Calculated properties

Zr₅RuSb₃ [P6₃/mcm]
functional: DFT-PBEsol
bulk modulus: 123 GPa